Calculated properties

PET-OMat-S (machine-learned potential) run on SrLa2Se3 in P-3m1, trigonal finished: elastic constant C44 = 45.50 GPa, Poisson's ratio (Hill average) = 0.279, longitudinal speed of sound in a polycrystal = 4.027 km/s, transverse speed of sound in a polycrystal = 2.230 km/s, elastic Debye temperature = 239.9 K
MACE-MPA-0 (machine-learned potential) run on NbAgAu in P63/mmc, hexagonal finished: elastic constant C44 = 29.77 GPa, Poisson's ratio (Hill average) = 0.349, longitudinal speed of sound in a polycrystal = 4.239 km/s, transverse speed of sound in a polycrystal = 2.042 km/s, elastic Debye temperature = 263.6 K
MACE-MPA-0 (machine-learned potential) run on Co3CuAl2 in P4mm, tetragonal finished: elastic constant C44 = 122.5 GPa, Poisson's ratio (Hill average) = 0.303, longitudinal speed of sound in a polycrystal = 5.974 km/s, transverse speed of sound in a polycrystal = 3.173 km/s, elastic Debye temperature = 465.0 K
MACE-MPA-0 (machine-learned potential) run on MnSi2 in P6222, hexagonal finished: elastic constant C44 = 192.1 GPa, Poisson's ratio (Hill average) = 0.257, longitudinal speed of sound in a polycrystal = 9.928 km/s, transverse speed of sound in a polycrystal = 5.681 km/s, elastic Debye temperature = 835.6 K
PET-OMAD-S (machine-learned potential) run on BaZn2AgSi in I4mm finished: elastic constant C44 = 32.40 GPa, Poisson's ratio (Hill average) = 0.378, longitudinal speed of sound in a polycrystal = 3.441 km/s, transverse speed of sound in a polycrystal = 1.522 km/s, elastic Debye temperature = 185.4 K
MACE-MPA-0 (machine-learned potential) run on SrCoRuGe2 in I-4m2, tetragonal finished: elastic constant C44 = 47.90 GPa, Poisson's ratio (Hill average) = 0.255, longitudinal speed of sound in a polycrystal = 4.460 km/s, transverse speed of sound in a polycrystal = 2.558 km/s, elastic Debye temperature = 317.2 K
PET-OMAD-S (machine-learned potential) run on Ga2AlP2Bi in I-4m2, tetragonal finished: elastic constant C44 = 40.32 GPa, Poisson's ratio (Hill average) = 0.298, longitudinal speed of sound in a polycrystal = 4.461 km/s, transverse speed of sound in a polycrystal = 2.392 km/s, elastic Debye temperature = 277.5 K
PET-MAD-S 1.6 (machine-learned potential) run on Mg5Si in P-62m finished: elastic constant C44 = 11.28 GPa, Poisson's ratio (Hill average) = 0.349, longitudinal speed of sound in a polycrystal = 5.434 km/s, transverse speed of sound in a polycrystal = 2.617 km/s, elastic Debye temperature = 319.7 K